Simulation summary

DFT-PBEsol run on Sc2GeSiO7 (Cm) finished: electron band mass = 2.30 m0
DFT (LDA) run on O6Pb2SnTi (Pmm2, #25), (001) biaxial strain, ε = +1.6% finished: electron band mass = 0.71 m0
DFT (LDA) run on NaLiY2Se4 (Cm) finished: electron band mass = 0.44 m0
DFT (LDA) run on BN2Sb (P-3m1, #164) (remark: doubtful) finished: electron band mass = 0.59 m0
DFT-PBE run on ordered AlP0.4As0.6 (R3m, #160), (0001) biaxial strain, ε = +0.5% finished: electron band mass = 0.33 m0
DFT-PBEsol run on Y2WO6 (Cmce) (remark: doubtful) finished: electron band mass = 0.43 m0
WC run on Ba2F2GaO4Sc (I4/mmm, #139), (110) biaxial strain, ε = +1% finished: electron band mass = 0.46 m0
PBE+D3 run on MgCdZn2O4 (Imm2) (remark: doubtful: the gap is so narrow that the bands may be inverted) finished: electron band mass = 0.18 m0
DFT-PBEsol run on BaCOTi (P3m1, #156) (remark: doubtful) finished: electron band mass = 1.39 m0
mBJ run on Ca2Cl2O (Cmmm, #65) finished: electron band mass = 1.15 m0
DFT-PBE run on BaO6SrZr2 (Pmm2, #25) finished: electron band mass = 0.50 m0
PBEsol+U run on calcite-type AlBO3 (R-3c) finished: electron band mass = 0.85 m0
GLLB-SC run on cubic BaO3Ti (Pm-3m, #221), uniaxial [001] strain of +1% finished: electron band mass = 0.74 m0 [observed: unstrained BaO3Ti (P4mm): electron mass = 6.5 m_e]
DFT (r2SCAN) run on SnGeS3Se (P1), +1.5% biaxial strain in the (001) plane finished: electron band mass = 0.40 m0
DFT-PBEsol run on Al6PAs5 (Pm), -3% biaxial strain in the (001) plane finished: electron band mass = 0.30 m0
DFT-PBEsol run on HfO4Si (P21, #4), (001) biaxial strain, ε = -1% finished: electron band mass = 0.65 m0
DFT-PBE run on monoclinic O2Zr, (100) biaxial strain, ε = -1.6% finished: electron band mass = 1.97 m0
DFT-PBEsol run on BaHf2O6Sr (P4/mmm, #123), uniaxial [001] strain of -1% finished: electron band mass = 0.47 m0
DFT (r2SCAN) run on Mg2Cd4S3Se3 (P3m1), at 6 GPa finished: electron band mass = 0.19 m0
DFT-PBE run on Sc2AlGa3N6 (Cm) finished: electron band mass = 0.22 m0
DFT-PBEsol run on CsI (Fm-3m, #225), (001) biaxial strain, ε = -1.5% finished: electron band mass = 0.33 m0 [observed: unstrained CsI (CsCl type, Pm-3m): electron mass = 0.96 m_e (polaron mass)]
DFT (LDA) run on Y2InGaO6 (P-6m2), +3.6% shear strain between [11-20] and [0001] finished: electron band mass = 0.36 m0
r2SCAN+D3(BJ) run on ordered AlTe0.5Se0.5 (P3m1, #156) finished: electron band mass = 0.65 m0
DFT (r2SCAN) run on Al2LaO6Y (I-42m, #121), uniaxial [100] strain of -0.8% finished: electron band mass = 0.63 m0